Calculated properties

| Formula | Case | Theory | Remark | Isotropic hyperfine constant A_iso of ¹¹⁵In [MHz] | Principal ¹¹⁵In hyperfine coupling constant of least magnitude [MHz] | Intermediate-magnitude principal value of the ¹¹⁵In hyperfine tensor [MHz] | Principal value of A(¹¹⁵In) with the largest magnitude [MHz] |
|---|---|---|---|---|---|---|---|
| amorphous In-Zn oxide (In:Zn = 1:2) | In atom (neighbours O at 2.11, 2.15, 2.16 and 2.17 Å; nearest metal Zn at 3.00 Å; 1.97 Å from the defect) with the most spin in its sphere at an O vacancy (charge +1; the missing O was bonded to 2 In and 2 Zn; nearest metals In at 2.0 Å, Zn at 2.3 Å, Zn at 2.5 Å, In at 2.7 Å and Zn at 3.2 Å) | DFT (r2SCAN) | not checked against measurements; a learned potential made the glass; it may ionize in a larger cell; this method's Ga and In couplings were 30 to 70% too small in two measured radicals; the isotropic part lacks core polarization; this form is never the stable one in HSE06 | 1911 | 1843 | 1847 | 2042 |
| amorphous In-Ga-Zn-O (In:Ga:Zn = 4:2:3) | In atom (neighbours O at 2.11, 2.16, 2.18 and 2.28 Å; nearest metal In at 3.16 Å; 3.2 Å from the defect) with the most spin in its sphere at an O vacancy (charge +1; the missing O was bonded to 2 In and 2 Zn; nearest metals In at 2.0 Å, Zn at 2.2 Å, Zn at 2.6 Å, In at 3.2 Å and In at 3.5 Å) | LAK on r²SCAN geometries | not checked against measurements; a learned potential made the glass; it may ionize in a larger cell; the isotropic part lacks core polarization; this form is never the stable one in HSE06 | 3958 | 3908 | 3924 | 4042 |
| amorphous In-Ga-Zn-O (In:Ga:Zn = 1:1:2) | In atom (neighbours O at 2.06, 2.10, 2.11, 2.17 and 2.17 Å; nearest metal Zn at 3.07 Å; 4.1 Å from the defect) at an O vacancy (charge +1; the missing O was bonded to 3 In and 1 Zn; nearest metals In at 2.0 Å, Zn at 2.0 Å, In at 2.4 Å, In at 2.8 Å and Zn at 3.7 Å) | LAK on r²SCAN geometries | not checked against measurements; a learned potential made the glass; the isotropic part lacks core polarization; this form is never the stable one in HSE06 | 143 | 139 | 140 | 150 |
| a-InGaZnO₄ obtained at a quenching rate of 3 K ps⁻¹ | In atom (neighbours O at 2.08, 2.10, 2.11, 2.13 and 2.32 Å; nearest metal Ga at 3.14 Å; 3.81 Å from the defect) at an O vacancy (charge +1; the missing O was bonded to 1 In, 1 Ga and 2 Zn; nearest metals Ga at 1.6 Å, In at 2.1 Å, Zn at 2.5 Å, Zn at 2.5 Å and Zn at 3.7 Å) | LAK on r²SCAN geometries | not checked against measurements; a learned potential made the glass; the isotropic part lacks core polarization; this form is never the stable one in HSE06 | 99.0 | 97.0 | 97.0 | 101 |
| amorphous In-Ga-Zn-O (In:Ga:Zn = 2:3:1) | In atom (neighbours O at 2.11, 2.23, 2.23, 2.26, 2.29 and 2.33 Å; nearest metal Zn at 3.18 Å; 4.82 Å from the defect) at an O vacancy (charge +1; the missing O was bonded to 2 In and 2 Ga; nearest metals Ga at 1.9 Å, In at 2.0 Å, In at 2.6 Å, Ga at 2.7 Å and Zn at 3.0 Å) | LAK on r²SCAN geometries | not checked against measurements; a learned potential made the glass; the isotropic part lacks core polarization; this form is never the stable one in HSE06 | 22.3 | 21.1 | 21.4 | 24.3 |
| amorphous In-Ga-O with In:Ga = 1:1 | In atom (neighbours O at 2.05, 2.11, 2.24 and 2.26 Å; nearest metal Ga at 2.93 Å; 1.87 Å from the defect) with the most spin in its sphere at an O vacancy (charge +1; the missing O was bonded to 3 In and 1 Ga; nearest metals In at 1.9 Å, In at 2.1 Å, Ga at 2.4 Å, In at 2.6 Å and In at 3.8 Å) | LAK on r²SCAN geometries | not checked against measurements; a learned potential made the glass; the isotropic part lacks core polarization; this form is never the stable one in HSE06 | 3180 | 3082 | 3086 | 3374 |
| amorphous In-Ga-Zn-O (In:Ga:Zn = 3:1:1) | In atom (neighbours O at 2.14, 2.16, 2.19, 2.22, 2.26 and 2.27 Å; nearest metal In at 3.04 Å; 3.77 Å from the defect) at an O vacancy holding one H (charge 0; as H on metal; the missing O was bonded to 3 In; nearest metals In at 2.0 Å, In at 2.1 Å, In at 2.1 Å, Ga at 3.5 Å and In at 3.8 Å) | HSE06 on r²SCAN geometries | not checked against measurements; a learned potential made the glass; it may ionize in a larger cell; this method's Ga and In couplings were 30 to 70% too small in two measured radicals; the isotropic part lacks core polarization; this form is never the stable one in HSE06 | 93.0 | 91.0 | 92.0 | 97.0 |
| amorphous In-Ga-Zn oxide (In:Ga:Zn = 2:1:2) | In atom (neighbours O at 2.14, 2.15, 2.17, 2.24 and 2.27 Å; nearest metal Zn at 3.13 Å; 4.27 Å from the defect) at interstitial H (charge 0; as H on metal; nearest metals Zn at 1.7 Å, Ga at 3.0 Å, Zn at 3.4 Å, In at 3.4 Å and In at 3.5 Å) | LAK on r²SCAN geometries | a learned potential made the glass; the structure isn't a minimum in HSE06; the isotropic part lacks core polarization; this form is never the stable one in HSE06 | -20.4 | -17.6 | -21.4 | -22.1 |
| amorphous In-Ga-Zn oxide (In:Ga:Zn = 3:2:1) | In atom (neighbours O at 2.10, 2.16, 2.17, 2.19 and 2.22 Å; nearest metal Zn at 2.94 Å; 4.79 Å from the defect) at an O vacancy (charge +1; the missing O was bonded to 3 In and 1 Ga; nearest metals In at 1.6 Å, Ga at 2.0 Å, In at 2.5 Å, In at 2.7 Å and Zn at 3.3 Å) | HSE06 on r²SCAN geometries | not checked against measurements; a learned potential made the glass; it may ionize in a larger cell; this method's Ga and In couplings were 30 to 70% too small in two measured radicals; the isotropic part lacks core polarization; this form is never the stable one in HSE06 | 273 | 271 | 272 | 274 |
| amorphous In-Ga-Zn-O (In:Ga:Zn = 1:4:1) | In atom (neighbours O at 2.03, 2.09, 2.10, 2.19 and 2.28 Å; nearest metal Zn at 3.12 Å; 4.41 Å from the defect) at an O vacancy holding two H (charge +1; as H2; the missing O was bonded to 3 Ga; nearest metals Ga at 1.9 Å, Ga at 2.4 Å, Ga at 2.8 Å, Ga at 3.0 Å and Ga at 3.2 Å) | LAK on r²SCAN geometries | not checked against measurements; a learned potential made the glass; the isotropic part lacks core polarization; this form is never the stable one in HSE06 | 79.0 | 76.0 | 77.0 | 85.0 |
| amorphous In-Zn-O with In:Zn = 1:1 | In atom (neighbours O at 2.12, 2.12, 2.16, 2.17 and 2.19 Å; nearest metal Zn at 2.99 Å; 4.8 Å from the defect) at an O vacancy (charge +1; the missing O was bonded to 3 In and 1 Zn; nearest metals Zn at 1.8 Å, In at 2.1 Å, In at 2.1 Å, In at 2.9 Å and In at 3.1 Å) | LAK on r²SCAN geometries | not checked against measurements; a learned potential made the glass; it may ionize in a larger cell; the isotropic part lacks core polarization; this form is never the stable one in HSE06 | 58.8 | 57.6 | 57.9 | 60.9 |
| amorphous In-Ga-Zn-O (In:Ga:Zn = 5:1:3) | In atom (neighbours O at 2.07, 2.17, 2.17, 2.17 and 2.29 Å; nearest metal Zn at 3.19 Å; 4.63 Å from the defect) at an O vacancy (charge +1; the missing O was bonded to 4 In; nearest metals In at 2.0 Å, In at 2.4 Å, In at 2.6 Å, In at 2.6 Å and Zn at 3.3 Å) | LAK on r²SCAN geometries | not checked against measurements; a learned potential made the glass; it may ionize in a larger cell; the isotropic part lacks core polarization | 127 | 122 | 123 | 134 |
| amorphous In-Zn-O with In:Zn = 2:1 | In atom (neighbours O at 2.08, 2.09 and 2.10 Å; nearest metal Zn at 3.19 Å; 1.75 Å from the defect) with the most spin in its sphere at an O vacancy (charge +1; the missing O was bonded to 4 In; nearest metals In at 1.7 Å, In at 2.4 Å, In at 2.5 Å, In at 2.8 Å and Zn at 3.6 Å) | LAK on r²SCAN geometries | not checked against measurements; a learned potential made the glass; it may ionize in a larger cell; the isotropic part lacks core polarization; this form is never the stable one in HSE06 | 3988 | 3897 | 3901 | 4168 |
| amorphous In-Ga-Zn-O (In:Ga:Zn = 5:1:6) | In atom (neighbours O at 2.11, 2.12, 2.14 and 2.19 Å; nearest metal Zn at 3.08 Å; 1.71 Å from the defect) with the most spin in its sphere at an O vacancy (charge +1; the missing O was bonded to 4 In; nearest metals In at 1.7 Å, In at 2.2 Å, In at 2.3 Å, In at 2.4 Å and Zn at 3.7 Å) | HSE06 on r²SCAN geometries | not checked against measurements; a learned potential made the glass; it may ionize in a larger cell; this method's Ga and In couplings were 30 to 70% too small in two measured radicals; the isotropic part lacks core polarization; this form is never the stable one in HSE06 | 2489 | 2439 | 2446 | 2582 |
| amorphous In-Ga-Zn-O (In:Ga:Zn = 1:3:6) | In atom (neighbours O at 2.03, 2.11, 2.14, 2.19 and 2.41 Å; nearest metal Ga at 3.18 Å; 4.86 Å from the defect) at an O vacancy (charge +1; the missing O was bonded to 2 Ga and 2 Zn; nearest metals Ga at 1.8 Å, Zn at 2.2 Å, Zn at 2.4 Å, Ga at 3.0 Å and Zn at 3.1 Å) | HSE06 on r²SCAN geometries | not checked against measurements; a learned potential made the glass; it may ionize in a larger cell; this method's Ga and In couplings were 30 to 70% too small in two measured radicals; the isotropic part lacks core polarization; this form is never the stable one in HSE06 | 156 | 154 | 154 | 162 |
| amorphous In-Ga-O with In:Ga = 1:2 | In atom (neighbours O at 2.07, 2.10, 2.11, 2.20 and 2.30 Å; nearest metal Ga at 3.10 Å; 2.27 Å from the defect) at an O vacancy (charge +1; the missing O was bonded to 1 In and 2 Ga; nearest metals Ga at 1.8 Å, Ga at 2.0 Å, In at 2.3 Å, In at 3.3 Å and Ga at 3.5 Å) | LAK on r²SCAN geometries | not checked against measurements; a learned potential made the glass; it may ionize in a larger cell; the isotropic part lacks core polarization; this form is never the stable one in HSE06 | 162 | 156 | 156 | 175 |